{"compound": "reaction AlCpCl2* → AlCpCl* + Cl* on Al/Co-terminated CoAl(110)", "method": "rev-vdW-DF2", "remark": "this method missed its lab check", "ETS − EIS, with the adsorbed reactant as initial state [eV]": 0.07, "transition-state energy referenced to the vapour-phase reactant [eV]": -3.14}
{"compound": "one Al atom on free-standing monolayer 1T-PtS2 with one S vacancy in the upper face", "method": "HSE06+rVV10 on r2SCAN+rVV10 geometries", "remark": "the same calculation in r2SCAN+rVV10 missed its lab check; a lower state that displaces an atom of the sheet isn't counted", "Eb at the lowest-energy site, relative to the free atom (positive = bound) [eV]": 4.30, "energy change from an adatom on the pristine sheet to the most stable site [eV]": -2.63}
{"compound": "amorphous HfO2 with 6.7 OH per nm²", "system": "reaction [C4H12NSi]* + Ru(tmm)(CO)3 → [C4H12NSi]Ru(tmm)(CO)2* + CO (Ru(tmm)(CO)3 = tricarbonyl(trimethylenemethane)ruthenium) at a full inhibitor layer of bis(dimethylamino)dimethylsilane (bound by SiMe2(NMe2)2 + H* → SiC4H12N* + C2H7N; 1.7 per nm²), less one molecule per cell,, 1.19 nm² cell", "method": "ωB97M-V//r2SCAN+rVV10", "remark": "not checked against measurements; one patch of a glass that a learned potential made", "ΔE, separated reactants → adsorbed products [eV]": 0.19, "reaction energy from the separated reactants to the separated products [eV]": 0.65}
{"compound": "the gas-phase dissociation GeMe3(NC4H8) → GeMe2(NC4H8) + CH3", "system": "ligand: pyrrolidino", "method": "PBE0-D3(BJ)//ωB97X-D3(BJ)", "remark": "not checked against measurements", "bond dissociation energy (BDE) at 0 K [eV]": 3.19}
{"compound": "beta-Si3N4", "system": "O_N–B_Si, 0 charge state, on the 3-fold coordinated N site (N–Si = 1.73 Å)", "method": "r²SCAN", "remark": "such values missed their lab check; the frozen core may make Si's shifts 10 to 20% too large", "defect-induced change in the 2p binding energy of one silicon atom 2.4 Å from the center of the defect (initial-state model, relative to the perfect crystal) [eV]": 0.18, "defect-induced change in the 2p binding energy of one silicon atom 2.5 Å from the center of the defect (initial-state model, relative to the perfect crystal) [eV]": 0.19, "defect-induced change in the 2p binding energy of one silicon atom 3.2 Å from the center of the defect (initial-state model, relative to the perfect crystal) [eV]": -0.03, "initial-state Si 2p core-level binding-energy shift relative to the perfect crystal, averaged over 2 atoms 3.5 Å from the defect center [eV]": -0.07}
{"compound": "a-TiO2 with a surface OH coverage of 4.1 per nm²", "system": "inhibitor layer of pyridine (bound by pyridine + H* → C5H6N*), 1.46 nm² surface unit cell, packing density 0.7 molecules/nm²", "method": "r2SCAN+rVV10", "remark": "one patch of a glass that a learned potential made", "highest occupied level of the slab relative to vacuum [eV]": -7.33, "conduction-band edge of the slab with respect to the vacuum level [eV]": -4.12}
{"compound": "isolated Sc⁰–Se⁰ atom pair", "system": "lowest electronic state found, interaction energy divided by the bare nuclear Coulomb repulsion", "method": "scalar-relativistic r2SCAN", "remark": "not checked against measurements", "interatomic screening function at 1.2 Å separation": 0.00567, "interatomic screening function at 1.3 Å separation": 0.00399, "interatomic screening function at 1.4 Å separation": 0.00277, "interatomic screening function at 1.5 Å separation": 0.00174, "interatomic screening function at 1.6 Å separation": 0.000932, "interatomic screening function at 1.8 Å separation": -0.000150}
{"compound": "the gas-phase ion-pair formation e⁻ + SnH(SiH3) → SnH⁺ + SiH3⁻ + e⁻", "method": "B2GP-PLYP-D3(BJ)//ωB97X-D3(BJ)", "remark": "not checked against measurements", "thermodynamic threshold energy at 0 K [eV]": 8.21}
{"compound": "amorphous In-Ga-Zn-O (In:Ga:Zn = 2:1:1)", "system": "O atom (bonded to 1 In and 2 Ga; 3.35 Å from the defect) at an O vacancy (charge 0; the missing O was bonded to 2 Ga and 1 Zn; nearest metals Zn at 1.5 Å, Ga at 1.6 Å, Ga at 2.3 Å, Ga at 2.5 Å and Ga at 3.4 Å)", "method": "LAK on r2SCAN geometries", "remark": "such values missed their lab check; a learned potential made the glass", "electric quadrupole coupling constant C_Q of the O-17 nucleus [MHz]": 3.65}
{"compound": "single Mo adatom on W(110) with 0.25 ML Au substituted into the top layer", "method": "GGA-PBEsol", "remark": "the same calculation in r2SCAN+rVV10 missed its lab check on metal adatoms; the added element's arrangement is assumed", "adsorption energy relative to the free atom (negative = bound) [eV]": -6.206}
{"compound": "zinc-blende GaP", "space_group": "F-43m", "system": "Cu on Ga's site, charge -2, no free-carrier scattering, 1e20 defects/cm³", "method": "r2SCAN + T-matrix and Boltzmann transport", "remark": "this method missed its lab check on dopants that give free carriers; the change in the bonds probably reaches beyond the atoms calculated", "LTC at 300 K with the defect modelled solely by its mass difference ΔM [W/(m·K)]": 102}
{"compound": "the gas-phase reaction Ga(nPr)3 → Ga(nPr)2 + nPr", "method": "a collision-limit estimate on CCSD(T)//PBE0-D3(BJ)", "remark": "not checked against measurements", "log10 of an upper bound on the high-pressure rate constant in s⁻¹ at 200 °C": -12.6, "log10 of an upper bound on the high-pressure rate constant in s⁻¹ at 300 °C": -6.7, "log10 of an upper bound on the high-pressure rate constant in s⁻¹ at 400 °C": -2.5}